Computed values

| Crystal | Symmetry | Method | Result |
|---|---|---|---|
| Au3In6Sr2 | P-62m | DFT-r2SCAN | EFG Vzz (Au) -10.0 ×10²¹ V/m²; ηQ(Au) 0.87 |
| Cl6Cs4Hg | P4/mnc | r²SCAN+rVV10 | EFG Vzz (Hg) -42.2 ×10²¹ V/m²; ηQ(Hg) 0.00 |
| Pd6PtZn2 | P4_2/mnm | DFT-r2SCAN | EFG Vzz (Pt) -4.95 ×10²¹ V/m²; ηQ(Pt) 0.76 |
| HfAuZn3 | Pnma | DFT-r2SCAN | EFG Vzz (Au) 22.1 ×10²¹ V/m²; ηQ(Au) 0.68 |